Computed values

## TiHF adsorbed on N/Ti-terminated TiN(100)
rev-vdW-DF2 results
d_min(Ti–N), adsorbate Ti to surface N: 1.85 Å
minimum Ti(ads)-Ti(surf) bond distance: 2.89 Å
d_min(F–Ti), adsorbate F to surface Ti: 2.21 Å
d_min(H–Ti), adsorbate H to surface Ti: 1.97 Å
Ti–F bond length in the adsorbate: 1.91 Å
Ti–H bond length in the adsorbate: 1.88 Å